Calculated properties

Si: the Si(001) surface with 3 N and 2 H added, structure cfb167; PBEsol; energy from the start: -0.94 eV
Ru: the Ru(0001) surface with 1 O and 2 H added, structure bfe197; PBEsol; energy from the start: -0.24 eV
SiO2: α-quartz with 1 B and 2 N added, and 1 O and 1 Si removed, structure 75ec88; PBEsol; energy from the start: -1.68 eV
GaN: GaN with 1 C, 1 Mg and 1 H added, and 1 Ga and 1 N removed, in charge state −1, structure 608eb4; PBEsol; energy from the start: -0.57 eV
GaAs: GaAs with 1 Te added and 3 As removed, in charge state −1, structure c00262; PBEsol; energy from the start: -0.08 eV
HfO2: monoclinic HfO2 with 1 Si and 2 H added, and 1 Hf and 1 O removed, in charge state −2, structure c757c1; r²SCAN; energy from the start: -1.69 eV
Ge: germanium with 2 C added and 3 Ge removed, structure 0f9d71; PBEsol; energy from the start: 0.73 eV
Cu: the Cu(111) surface with 3 O added, structure d30a51; PBEsol; energy from the start: 0.67 eV
BN: monolayer hexagonal BN with 1 C and 1 O added, and 3 B removed, structure ea5308; PBEsol; energy from the start: -1.41 eV
SiC: 4H-SiC with 1 O added, and 2 C and 1 Si removed, in charge state +2, structure fff254; r²SCAN; energy from the start: -2.83 eV
MoSe2: monolayer MoSe2 with 1 F, 1 Mo and 1 O added, and 1 Se removed, structure ef604a; r²SCAN; energy from the start: -0.54 eV
MoS2: monolayer MoS2 with 2 C and 2 H added, and 2 S removed, structure 7c1d44; r²SCAN; energy from the start: -0.54 eV
In2O3: In2O3 with 1 N and 2 H added, in charge state −1, structure fe9f9b; r²SCAN; energy from the start: -1.92 eV
WS2: monolayer WS2 with 1 Au, 1 P and 1 W added, and 2 S removed, structure 48b6b7; PBEsol; energy from the start: -0.65 eV